otherwise bare AlAs(110), reaction Al(CH3)2* → AlCH3* + CH3(g) (desorption of a radical) at a surface As atom, 1.36 nm² cell; r2SCAN+rVV10; r_Al-C of the bond to be broken, before breaking 1.95 Å